Simulation summary

[HSE06 on r²SCAN geometries] amorphous oxide of In and Ga in the atomic ratio 1:5, In atom (with a share of the trapped electrons; neighbours O at 2.18, 2.18, 2.23 and 2.42 Å; nearest metal Ga at 2.64 Å; 1.52 Å from the defect) at an O vacancy (charge 0; the missing O was bonded to 1 In and 2 Ga; nearest metals In at 1.5 Å, Ga at 1.8 Å, Ga at 2.5 Å, Ga at 3.4 Å and Ga at 3.7 Å) (remark: such values missed their lab check, which had only other elements; a learned potential made the glass): C_Q (e²qQ/h) of ¹¹⁵In = -201 MHz, electric field gradient asymmetry parameter = 0.67
[transition-state theory on optB88-vdW//r²SCAN+rVV10] clean (110) facet of Mo, MoCl5 adsorbed on a full inhibitor layer of pinacolborane (bound by HBpin → BC6H12O2* + ½ H2; 2.6 per nm²), less one molecule per cell,, slab cell with a surface area of 1.54 nm² (remark: not checked against measurements; with estimated vibrations): Arrhenius E_des for intact molecular desorption at 400 °C = 6.13 eV, log10 k_des (k_des in s⁻¹) for desorption of the intact molecule at 250 °C = -41.0, log10 k_des (k_des in s⁻¹) for desorption of the intact molecule at 400 °C = -27.8, log10 k_des (k_des in s⁻¹) for desorption of the intact molecule at 550 °C = -19.5
[RPBE//rev-vdW-DF2] CH₃CH₂CH₂CH₂/Ru(0001) adsorption system (remark: the same calculation in rev-vdW-DF2 missed its lab check): E_form using CH₄ gas and H₂ gas as references = 3.42 eV
[rev-vdW-DF2] antiparallel bilayer of H-MoTe2 in AbA AcA stacking, atomic planes listed from the bottom, A/B/C for anions and a/b/c for cations (remark: not checked against measurements; sensitive to the choice of valence shells): ΔE relative to AbA BaB stacking = 101.31 meV per unit cell, interlayer gap Δz between the interfacial atomic planes = 4.133 angstrom
[rev-vdW-DF2 + harmonic transition-state theory] outward diffusion of O at the Al/Ir-terminated IrAl(110) surface, 2.0 O atoms/nm², from its most stable site up to 2.15 Å deep to that on the surface (remark: not checked against measurements): decadic logarithm of the 200 °C rate coefficient in s⁻¹ = 12.1, decadic logarithm of the 300 °C rate coefficient in s⁻¹ = 12.3, decadic logarithm of the 400 °C rate coefficient in s⁻¹ = 12.5
[r2SCAN] 4H-SiC [P6₃mc], C self-interstitial, 4H polytype, charge 0, Cs symmetry, local vibrational mode: the 3rd highest of 4, mostly of atoms other than the defect's C (remark: the ground state's spin is unsure): modal kinetic energy fraction (one C at 1.36 Å from the defect C) = 0.76, fractional contribution of a nearby silicon atom to the kinetic energy of the mode (greater of 2 such contributions) = 0.10, mode kinetic energy fraction on the smaller contributor of 2 nearby Si atoms = 0.10
[r²SCAN+rVV10] clean AlAs (110) facet, reaction Zn (adatom) + Al (top layer) → Zn (top layer) + Al (adatom) (an adatom's exchange into the top layer), lateral cell area of 1.36 nm²: ΔZPE‡ = -0.01 eV, zero-point vibrational contribution to the energy of reaction = -0.02 eV
[PBEsol ΔSCF on HSE06 geometries] (001)Si/SiO₂ structure (model no. 4), mean line of the regular Si atoms inside the amorphous SiO2 in a stack (remark: one small model of the interface; the frozen core made Si's shifts 12% too large in test molecules; includes this model's interface dipole): Si 2p core-level shift with respect to the mean binding energy in the silicon interior = 3.80 eV
[r²SCAN with HSE06 band edges] bixbyite Y₂O₃, Ti interstitial defect (remark: a lower state may be missing; an unsure finite-size correction; such peaks were too low in GaN): emission peak energy for radiative hole capture in charge state +2 = 1.78 eV
[PBEsol on r²SCAN+rVV10 geometries] V_Ga–O_N at the 180° (213̄0) DW in w-GaN, IDB* structure, kink-kink separation 2.5 cells, kink-mediated wall motion using the existing kinks, charge q = -2, defect at (0.333, 0.667, 0) + (-0.333, 0.333, 0) in nonpolar-parent fractional coordinates, areal density 1/(87 Å²) on the wall (remark: not checked against measurements): domain-wall propagation barrier in the absence of the defect, at equal wall area = 1.095 eV
[optB88-vdW//rev-vdW-DF2] elementary step O₂* → 2O* on Rh(111) in the presence of 3.0 CH₂CHCH₂* per nm², lateral cell area: 1.01 nm² (remark: not checked against measurements): energy of reaction with all species adsorbed separately = -2.52 eV
[scalar-relativistic CCSD(T)] an isolated pair of neutral Ga and Rh atoms, lowest electronic state found, relative to the separate atoms (remark: not checked against measurements): energy relative to the separated atoms at R = 0.8 Å = 374.4 eV, energy relative to the separated atoms at R = 0.9 Å = 233.5 eV, energy relative to the separated atoms at R = 1 Å = 147.3 eV, energy relative to the separated atoms at R = 1.1 Å = 92.93 eV, energy relative to the separated atoms at R = 1.2 Å = 57.74 eV, energy relative to the separated atoms at R = 1.3 Å = 34.94 eV
[HSE06] wurtzite GaN with Mg on 16.7% of the cation sites and Ti on 16.7% of the cation sites, stress-free, one quasi-random Ga32Mg8Ti8N48 cell (remark: not checked against measurements): cell length a = 3.234 angstrom, c = 5.180 angstrom
[r²SCAN on r²SCAN+rVV10 geometries] La in place of Hf paired with a vacancy of O at the 180° domain wall on (010) in polar orthorhombic (Pca21) HfO2, with the tetragonal pattern kept and the polar layers in register, charge +1, defect at (0, 0, 0) and (0.25, -0.25, 0.25) of the non-polar parent's cell, 3-fold O site, one defect per 53 Å² of wall, wall moving with oxygen staying in its cation tetrahedron (remark: not checked against measurements): domain-wall propagation barrier in the absence of the defect, at equal wall area = 0.282 eV
[PBEsol ΔSCF on HSE06 geometries] Si4O5N2 on Si(001), Si atom (bonded to 3 O at 1.60 to 1.63 Å and 1 N at 1.70 Å; 3.0 Å from the defect's centre; 0.9 Å into the amorphous Si4O5N2 from the interface) at an N vacancy (charge -1; 3.0 Å into the amorphous Si4O5N2 from the interface) in a stack (remark: atoms' shifts narrowly missed their lab check; one small model of the interface; atoms move off their sites; the frozen core made Si's shifts 12% too large in test molecules): change in the same atom's Si 2p binding energy on introducing the defect = -0.05 eV, ΔE_B^initial(Si 2p) vs. the same atom without the defect = 0.01 eV, final-state component of the Si 2p CLS vs. the same atom in the defect-free cell = -0.06 eV
[HSE06 on r²SCAN geometries] amorphous oxide of In and Zn in the atomic ratio 1:3, Zn atom (bonded to 4 O; 3.50 Å from the defect) at an O vacancy holding one H (charge -1; as H on metal; the missing O was bonded to 1 In and 3 Zn; nearest metals Zn at 1.5 Å, Zn at 2.0 Å, Zn at 2.1 Å, In at 2.1 Å and In at 3.5 Å) (remark: such values missed their lab check; a learned potential made the glass; it may ionize in a larger cell; metals trap two of the electrons, and in HSE06 such forms are almost never as stable as charge +1): C_Q (e²qQ/h) of ⁶⁷Zn = 28.0 MHz
[ωB97M-V//ωB97X-D3(BJ)] gaseous CF3CHO, name: trifluoroacetaldehyde: contribution of oxygen 2p atomic orbitals to the molecular orbital that loses an electron on vertical ionization = 67 %, contribution of hydrogen 1s atomic orbitals to the molecular orbital that loses an electron on vertical ionization = 11 %, contribution of carbon 2p atomic orbitals to the molecular orbital that loses an electron on vertical ionization = 9 %, contribution of fluorine 2p atomic orbitals to the molecular orbital that loses an electron on vertical ionization = 8 %, r_rms of the orbital vacated on vertical ionisation = 1.4 angstrom
[HSE06 on r²SCAN geometries] F-43m InAs containing 5.6×10²⁰ cm⁻³ of Sn_In defects (3.12% of In sites), periodic impurity array (q = 0), undoped r2SCAN+rVV10 latt. params., w/o SOC (remark: this method missed its lab check; the Fermi level is uncertain; the sampled k-points may miss some valleys): E_F − E_V = 1.666 eV, optical band gap widening = 1.393 eV
[r²SCAN-D4//ωB97X-D3(BJ)] pre-reaction complex of the gas-phase insertion HfCl₄ + SiF₂ → Hf(SiClF₂)Cl₃, multiplicity: singlet (remark: not checked against measurements): relative enthalpy at 298 K (vs. separated reactants) = -40.9 kJ/mol
[r²SCAN with HSE06 band edges] α-quartz SiO₂, Cu substituting for Si (remark: less sure for a partly filled d or f shell; the host's gap may be too narrow; this method missed its lab check): charge-state transition level (-1/0) referenced to the VBM = 2.51 eV, charge-state transition level (-1/0) under the CBM = 5.28 eV
[RPBE//rev-vdW-DF2] adsorbed Al(CH₃)₂ClI on the aluminum-terminated (001) surface of θ-phase CuAl₂ precovered by 8.2 chlorine atoms per square nanometer, lateral cell area: 1.46 nm² (remark: the same calculation in rev-vdW-DF2 missed its lab check on clean surfaces; the surface itself rearranges; the layer rearranges into a higher form than its reference, and a lower one may exist): E_f [Al(s)/CH₄(g)/HCl(g)/HI(g)/H₂(g) references] = 0.71 eV, coverage-induced change in adsorption energy from the clean surface (positive if weaker) = 2.36 eV
[B2GP-PLYP-D3(BJ)//ωB97X-D3(BJ)] dissociative electron attachment to gas-phase Rh(PF₃)₃ forming PF₃⁻ and Rh(PF₃)₂ (remark: not checked against measurements): thermodynamic threshold (T = 0 K) = 1.79 eV
[r²SCAN ΔSCF on HSE06 geometries] model 2 of the amorphous HfO₂/amorphous SiO₂ heterostructure, Hf atom (bonded to 5 O at 1.95 to 2.10 Å; 6.1 Å into the amorphous HfO2 from the interface) in a stack (remark: atoms' shifts narrowly missed their lab check; one small model of the interface; the frozen core made Hf's shifts 21% too large in test molecules): Hf 4f binding energy shift relative to the average inside the amorphous HfO₂ = -0.45 eV
[HSE06] near-interface arsenic dangling bond (backed by two gallium atoms and one aluminum atom) in a stack of Al₂O₃ on arsenic-terminated GaAs(001), 1.0 Å deep in GaAs, measured from interface 2, its As-terminated (001) bottom face adjoining Al₂O₃ (remark: one site in one model; this method failed its lab check on Si and SiC): energy of the +1/-1 transition level relative to the valence-band edge of GaAs = 1.09 eV, trap depth below the GaAs conduction band edge, +1/-1 transition = 0.16 eV, Fermi level above the amorphous Al₂O₃ VBM at which charge states +1 and -1 have equal formation energy = 4.73 eV, depth of the (+1/-1) defect level below the conduction band edge of amorphous Al₂O₃ = 0.71 eV